Computed values

- EuAg<sub>5</sub> in P6/mmm, no. 191: r2SCAN zz component of the Eu electric-field-gradient tensor in its principal axis system 8.78 ×10²¹ V/m², EFG asymmetry parameter η at the Eu site 0.00, unsigned quadrupole coupling constant (QCC) of Eu 192 MHz, highest nuclear quadrupole resonance frequency of europium 57.5 MHz
- AgSn<sub>2</sub>Bi in R-3m, no. 166: r2SCAN+rVV10 zz component of the Ag electric-field-gradient tensor in its principal axis system -2.26 ×10²¹ V/m², EFG asymmetry parameter η at the Ag site 0.00, zz component of the Sn electric-field-gradient tensor in its principal axis system -8.99 ×10²¹ V/m², EFG asymmetry parameter η at the Sn site 0.00, zz component of the Bi electric-field-gradient tensor in its principal axis system -16.6 ×10²¹ V/m², EFG asymmetry parameter η at the Bi site 0.00
- LuScO<sub>3</sub> in Pnma, no. 62: r2SCAN zz component of the Lu electric-field-gradient tensor in its principal axis system -23.5 ×10²¹ V/m², EFG asymmetry parameter η at the Lu site 0.85, unsigned quadrupole coupling constant (QCC) of Lu 1981 MHz, highest nuclear quadrupole resonance frequency of lutetium 391 MHz, zz component of the Sc electric-field-gradient tensor in its principal axis system 2.31 ×10²¹ V/m², EFG asymmetry parameter η at the Sc site 0.69
- Tl<sub>2</sub>Hg<sub>2</sub>ZrI<sub>6</sub> in C2/m, no. 12: r2SCAN+rVV10 zz component of the Tl electric-field-gradient tensor in its principal axis system 8.90 ×10²¹ V/m², EFG asymmetry parameter η at the Tl site 0.61, zz component of the Zr electric-field-gradient tensor in its principal axis system 0.51 ×10²¹ V/m², EFG asymmetry parameter η at the Zr site 0.27, unsigned quadrupole coupling constant (QCC) of Zr 2.15 MHz, highest nuclear quadrupole resonance frequency of zirconium 0.636 MHz
- Ba<sub>3</sub>Cu<sub>2</sub>Al<sub>9</sub> in Immm, no. 71: r2SCAN zz component of the Cu electric-field-gradient tensor in its principal axis system 0.32 ×10²¹ V/m², EFG asymmetry parameter η at the Cu site 0.71, unsigned quadrupole coupling constant (QCC) of Cu 1.73 MHz, highest nuclear quadrupole resonance frequency of copper 0.933 MHz
- YInTe<sub>2</sub> in R3m, no. 160: r2SCAN+rVV10 zz component of the Y electric-field-gradient tensor in its principal axis system -0.71 ×10²¹ V/m², EFG asymmetry parameter η at the Y site 0.00, zz component of the In electric-field-gradient tensor in its principal axis system -2.78 ×10²¹ V/m², EFG asymmetry parameter η at the In site 0.00, unsigned quadrupole coupling constant (QCC) of In 51.8 MHz, highest nuclear quadrupole resonance frequency of indium 8.64 MHz
- CaIn<sub>3</sub> in I4/mmm, no. 139: r2SCAN zz component of the Ca electric-field-gradient tensor in its principal axis system 0.30 ×10²¹ V/m², EFG asymmetry parameter η at the Ca site 0.00, unsigned quadrupole coupling constant (QCC) of Ca 0.295 MHz, highest nuclear quadrupole resonance frequency of calcium 0.063 MHz
- Ba3SrLa2Te6 in C2/m: r2SCAN+rVV10 zz component of the Sr electric-field-gradient tensor in its principal axis system 0.53 ×10²¹ V/m², EFG asymmetry parameter η at the Sr site 0.23, unsigned quadrupole coupling constant (QCC) of Sr 3.90 MHz, highest nuclear quadrupole resonance frequency of strontium 0.648 MHz, zz component of the La electric-field-gradient tensor in its principal axis system 0.79 ×10²¹ V/m², EFG asymmetry parameter η at the La site 0.07
- Fe2Rh4InAl in P4/mmm: r2SCAN zz component of the Rh electric-field-gradient tensor in its principal axis system 1.30 ×10²¹ V/m², EFG asymmetry parameter η at the Rh site 0.55, zz component of the In electric-field-gradient tensor in its principal axis system -0.21 ×10²¹ V/m², EFG asymmetry parameter η at the In site 0.00, unsigned quadrupole coupling constant (QCC) of In 3.98 MHz, highest nuclear quadrupole resonance frequency of indium 0.663 MHz
- Y<sub>2</sub>AlB<sub>2</sub> in Cmmm, no. 65: r2SCAN zz component of the B electric-field-gradient tensor in its principal axis system 0.90 ×10²¹ V/m², EFG asymmetry parameter η at the B site 0.46, unsigned quadrupole coupling constant (QCC) of B 0.887 MHz, highest nuclear quadrupole resonance frequency of boron 0.459 MHz
- Hf4BTe5 in C2/m: r2SCAN+rVV10 zz component of the B electric-field-gradient tensor in its principal axis system -0.33 ×10²¹ V/m², EFG asymmetry parameter η at the B site 0.38, unsigned quadrupole coupling constant (QCC) of B 0.328 MHz, highest nuclear quadrupole resonance frequency of boron 0.168 MHz
- SrMgF<sub>4</sub> in I4<sub>1</sub>/a, no. 88: r2SCAN zz component of the Sr electric-field-gradient tensor in its principal axis system -1.56 ×10²¹ V/m², EFG asymmetry parameter η at the Sr site 0.00, unsigned quadrupole coupling constant (QCC) of Sr 11.5 MHz, highest nuclear quadrupole resonance frequency of strontium 1.92 MHz, zz component of the Mg electric-field-gradient tensor in its principal axis system 0.97 ×10²¹ V/m², EFG asymmetry parameter η at the Mg site 0.00
- MoNi2Au in P4/mmm: r2SCAN zz component of the Mo electric-field-gradient tensor in its principal axis system 1.94 ×10²¹ V/m², EFG asymmetry parameter η at the Mo site 0.00, unsigned quadrupole coupling constant (QCC) of Mo 1.03 MHz, highest nuclear quadrupole resonance frequency of molybdenum 0.310 MHz, zz component of the Ni electric-field-gradient tensor in its principal axis system -0.37 ×10²¹ V/m², EFG asymmetry parameter η at the Ni site 0.00
- Ba<sub>2</sub>Mn<sub>2</sub>P<sub>2</sub>N in C2/m, no. 12: r2SCAN zz component of the Ba electric-field-gradient tensor in its principal axis system 1.45 ×10²¹ V/m², EFG asymmetry parameter η at the Ba site 0.71, unsigned quadrupole coupling constant (QCC) of Ba 8.29 MHz, highest nuclear quadrupole resonance frequency of barium 4.48 MHz, zz component of the Mn electric-field-gradient tensor in its principal axis system -5.62 ×10²¹ V/m², EFG asymmetry parameter η at the Mn site 0.49
- CsVO<sub>3</sub> in Pbcm, no. 57: r2SCAN zz component of the Cs electric-field-gradient tensor in its principal axis system -2.67 ×10²¹ V/m², EFG asymmetry parameter η at the Cs site 0.28, unsigned quadrupole coupling constant (QCC) of Cs 0.222 MHz, highest nuclear quadrupole resonance frequency of cesium 0.047 MHz, zz component of the V electric-field-gradient tensor in its principal axis system -3.82 ×10²¹ V/m², EFG asymmetry parameter η at the V site 0.79
- NbNiAu in P-6m2, no. 187: r2SCAN zz component of the Nb electric-field-gradient tensor in its principal axis system 2.87 ×10²¹ V/m², EFG asymmetry parameter η at the Nb site 0.00, unsigned quadrupole coupling constant (QCC) of Nb 22.2 MHz, highest nuclear quadrupole resonance frequency of niobium 3.71 MHz, zz component of the Ni electric-field-gradient tensor in its principal axis system 2.59 ×10²¹ V/m², EFG asymmetry parameter η at the Ni site 0.00
- C<sub>14</sub>H<sub>10</sub>ClN<sub>3</sub>Pt in C2/c, no. 15: r2SCAN+rVV10 zz component of the Cl electric-field-gradient tensor in its principal axis system 15.5 ×10²¹ V/m², EFG asymmetry parameter η at the Cl site 0.08, unsigned quadrupole coupling constant (QCC) of Cl 30.6 MHz, highest nuclear quadrupole resonance frequency of chlorine 15.3 MHz
- Hf5In3B in P63/mcm: r2SCAN zz component of the In electric-field-gradient tensor in its principal axis system 9.70 ×10²¹ V/m², EFG asymmetry parameter η at the In site 0.84, unsigned quadrupole coupling constant (QCC) of In 181 MHz, highest nuclear quadrupole resonance frequency of indium 28.4 MHz, zz component of the B electric-field-gradient tensor in its principal axis system 0.62 ×10²¹ V/m², EFG asymmetry parameter η at the B site 0.00
- Hf<sub>2</sub>Mo<sub>4</sub>Ga<sub>3</sub>C<sub>3</sub> in C2/c, no. 15: r2SCAN zz component of the Hf electric-field-gradient tensor in its principal axis system 1.85 ×10²¹ V/m², EFG asymmetry parameter η at the Hf site 0.65, unsigned quadrupole coupling constant (QCC) of Hf 150 MHz, highest nuclear quadrupole resonance frequency of hafnium 30.8 MHz
- KCdP3O9 in P-6c2: r2SCAN zz component of the P electric-field-gradient tensor in its principal axis system -7.59 ×10²¹ V/m², EFG asymmetry parameter η at the P site 0.89
- Na<sub>2</sub>Ni(NH<sub>3</sub>)<sub>2</sub>(NH<sub>2</sub>)<sub>4</sub> in I4/m, no. 87: r2SCAN+rVV10 zz component of the Na electric-field-gradient tensor in its principal axis system -0.61 ×10²¹ V/m², EFG asymmetry parameter η at the Na site 0.56, unsigned quadrupole coupling constant (QCC) of Na 1.54 MHz, highest nuclear quadrupole resonance frequency of sodium 0.811 MHz, zz component of the Ni electric-field-gradient tensor in its principal axis system -11.4 ×10²¹ V/m², EFG asymmetry parameter η at the Ni site 0.00
- K<sub>3</sub>U<sub>4</sub>O<sub>12</sub> in R-3m, no. 166: r2SCAN+U zz component of the K electric-field-gradient tensor in its principal axis system 0.40 ×10²¹ V/m², EFG asymmetry parameter η at the K site 0.37, unsigned quadrupole coupling constant (QCC) of K 0.590 MHz, highest nuclear quadrupole resonance frequency of potassium 0.302 MHz
- Nb<sub>6</sub>VFe in I4/mmm, no. 139: r2SCAN zz component of the V electric-field-gradient tensor in its principal axis system -3.13 ×10²¹ V/m², EFG asymmetry parameter η at the V site 0.22, unsigned quadrupole coupling constant (QCC) of V 3.93 MHz, highest nuclear quadrupole resonance frequency of vanadium 0.839 MHz, zz component of the Fe electric-field-gradient tensor in its principal axis system -0.90 ×10²¹ V/m², EFG asymmetry parameter η at the Fe site 0.22
- YCoFeO<sub>5</sub> in P2<sub>1</sub>/c, no. 14: r2SCAN+U zz component of the Y electric-field-gradient tensor in its principal axis system 5.12 ×10²¹ V/m², EFG asymmetry parameter η at the Y site 0.72, zz component of the Co electric-field-gradient tensor in its principal axis system -15.4 ×10²¹ V/m², EFG asymmetry parameter η at the Co site 0.25, unsigned quadrupole coupling constant (QCC) of Co 156 MHz, highest nuclear quadrupole resonance frequency of cobalt 33.2 MHz